At the optB88-vdW level, the (010) surface of Ba3Ge4 (Immm) (5.0 Å film) shows a DOS near EF (about ±0.2 eV) of 0.841 states/eV per atom.

At the DFT (PBEsol) level, NaCl-type RuH shows a DOS near EF (about ±0.2 eV) of 0.560 states/eV per atom and a mean Fermi speed of 6.119 10⁵ m/s.

According to HSE06 hybrid DFT, the (11-20) surface of hexagonal Ti4SiC2Sb (P-6m2, hexagonal) (6.2-Å-thick slab) has a DOS near EF (about ±0.2 eV) of 0.320 states/eV per atom.

According to MS0, a (0001) film of Pt2Cu (about 13 Å thick) (remark: doubtful) has a DOS near EF (about ±0.2 eV) of 1.040 states/eV per atom.

According to PBEsol+SOC, the (10-10) surface of hexagonal Hf2Mn3Ge (P63/mmc, hexagonal) (4.3-Å-thick slab) (remark: doubtful) has a DOS near EF (about ±0.2 eV) of 1.860 states/eV per atom, a largest local spin magnetic moment μ_spin of 0.119 Bohr magnetons and a magnitude of the largest atomic orbital magnetic moment of 0.002 Bohr magnetons.

At the DFT (PBEsol) level, the (001) surface of monoclinic Mg2Au9 (C2/m, monoclinic) (6.2-Å-thick slab) shows a DOS near EF (about ±0.2 eV) of 0.354 states/eV per atom.

According to PBEsol+SOC, the (111) surface of cubic Hf2Co6B (Fm-3m, cubic) (4.3-Å-thick slab) has a DOS near EF (about ±0.2 eV) of 1.225 states/eV per atom, a largest local spin magnetic moment μ_spin of 0.896 Bohr magnetons and a magnitude of the largest atomic orbital magnetic moment of 0.032 Bohr magnetons.

According to r2SCAN meta-GGA, a film with its surfaces parallel to the (11-20) planes of Zr3C (ca. 8 Å thick, outermost zirconium exchanged for hafnium) has a DOS near EF (about ±0.2 eV) of 1.020 states/eV per atom.

According to DFT (PBEsol), the (100) surface of Y3Fe2B2N3 (I4/mmm) (3.4 Å film) has a DOS near EF (about ±0.2 eV) of 0.492 states/eV per atom and a largest local spin magnetic moment μ_spin of 2.011 Bohr magnetons.

At the HSEsol level, the (110) surface of Y5Bi4S (I4/m) (6.8 Å film) shows a DOS near EF (about ±0.2 eV) of 0.378 states/eV per atom.

At the HSE06 hybrid DFT level, the (110) surface of IrPdCuGa (F-43m) (6.3 Å film) shows a DOS near EF (about ±0.2 eV) of 0.455 states/eV per atom.

According to HISS, monoclinic Pt5Al (C2/m, monoclinic) has a DOS near EF (about ±0.2 eV) of 0.537 states/eV per atom.

At the DFT (PBEsol) level, the (10-10) surface of hexagonal Hf3RhPd2Al3 (P-62m, hexagonal) (12.4-Å-thick slab) shows a DOS near EF (about ±0.2 eV) of 0.716 states/eV per atom.

At the DFT-LDA level, the (001) surface of monoclinic Zr5S2 (C2/c, monoclinic) (12.7-Å-thick slab) shows a DOS near EF (about ±0.2 eV) of 0.879 states/eV per atom.

According to DFT-LDA, the (100) surface of tetragonal TiAu4 (I4/m, tetragonal) (9.7-Å-thick slab) has a DOS near EF (about ±0.2 eV) of 0.629 states/eV per atom.

At the OFR2 level, the (001) surface of tetragonal ScAlGe (I4/mmm, tetragonal) (13.7-Å-thick slab) shows a DOS near EF (about ±0.2 eV) of 0.445 states/eV per atom.